Computed values

YScInN3 (P3m1), +3% biaxial strain in the (0001) plane, other dimensions held | PET-OMAD-S (machine-learned potential) | strain energy E_s 29.10 meV atom⁻¹ | mean in-plane stress σ_∥ (positive = tensile) 11.68 GPa
hexagonal ordered Ta0.2Nb0.8N (No. 187), +2% [11-20] uniaxial strain, lateral dimensions fixed | PET-OMat-S (machine-learned potential) | strain energy E_s 7.783 meV atom⁻¹ | axial stress under uniaxial loading (tensile positive) 10.95 GPa
h-boron nitride (No. 194), (0001)-plane biaxial strain: +3% | rev-vdW-DF2 | strain energy E_s 49.75 meV atom⁻¹ | mean in-plane stress σ_∥ (positive = tensile) 27.66 GPa
orthorhombic InGaAsSb (No. 25), (100)-plane biaxial strain: +2.4% | DFT (PBEsol) | strain energy E_s 10.87 meV atom⁻¹ | mean in-plane stress σ_∥ (positive = tensile) 2.360 GPa
orthorhombic Sr3LaTaAl3O12 (No. 38), uniaxial strain ∥ [100]: -1.6% | MACE-MPA-0 (machine-learned potential) | strain energy E_s 2.294 meV atom⁻¹ | axial stress under uniaxial loading (tensile positive) -3.965 GPa
monoclinic ordered GeS0.125Se0.875 (No. 8), -2.25% [010] uniaxial strain, lateral dimensions fixed | rev-vdW-DF2 | strain energy E_s 3.525 meV atom⁻¹ | axial stress under uniaxial loading (tensile positive) -2.095 GPa
monoclinic Hf2TiNiSi8 (No. 6), +4.5% biaxial strain parallel to (001), zero out-of-plane strain | PET-OMat-S (machine-learned potential) | strain energy E_s 44.23 meV atom⁻¹ | mean in-plane stress σ_∥ (positive = tensile) 9.252 GPa
rhombohedral Sr3MgPtO6 (No. 167), uniaxial strain ∥ [1-100]: -0.8% | DFT-LDA | strain energy E_s 0.526 meV atom⁻¹ | axial stress under uniaxial loading (tensile positive) -1.447 GPa
tetragonal Co2Ag (No. 139), -3.6% biaxial strain parallel to (001), zero out-of-plane strain | EAM (force field) | strain energy E_s 37.11 meV atom⁻¹ | mean in-plane stress σ_∥ (positive = tensile) -13.34 GPa
Ti2HfO5 (Cm), +2.4% biaxial strain in the (001) plane, other dimensions held | MACE-MPA-0 (machine-learned potential) | strain energy E_s 10.29 meV atom⁻¹ | mean in-plane stress σ_∥ (positive = tensile) 5.217 GPa
monoclinic Nb3W4 (No. 8), +1.5% [010]/[001] shear strain | optB88-vdW | strain energy E_s 1.344 meV atom⁻¹ | shear stress σ_s 1.674 GPa
beta-Ge3N4 (P63/m), +1.5% uniaxial strain along [1-100], other dimensions held | PET-MAD-S 1.6+D3(BJ) (machine-learned potential) | strain energy E_s 2.539 meV atom⁻¹ | axial stress under uniaxial loading (tensile positive) 4.468 GPa
tetragonal Fe7PtPd6 (No. 123), +1.5% biaxial strain parallel to (001), zero out-of-plane strain | SevenNet-l3i5 (machine-learned potential) | strain energy E_s 6.090 meV atom⁻¹ | mean in-plane stress σ_∥ (positive = tensile) 4.617 GPa
monoclinic zinc metasilicate (ZnSiO3) (No. 12), -2.4% biaxial strain parallel to (010), zero out-of-plane strain | rigid-ion Morse (force field) (remark: doubtful: it relaxed to a cell whose proportions differ from the given one's by over 8%) | strain energy E_s 10.94 meV atom⁻¹ | mean in-plane stress σ_∥ (positive = tensile) -6.857 GPa
ScVSiGe (Pmc21), -2.4% biaxial strain in the (100) plane | PET-MAD-S 1.6 (machine-learned potential) | strain energy E_s 13.36 meV atom⁻¹ | mean in-plane stress σ_∥ (positive = tensile) -5.818 GPa
monoclinic YSc2Al3N6 (No. 12), (001)-plane biaxial strain: +1% | PET-OMAD-S (machine-learned potential) | strain energy E_s 2.900 meV atom⁻¹ | mean in-plane stress σ_∥ (positive = tensile) 4.378 GPa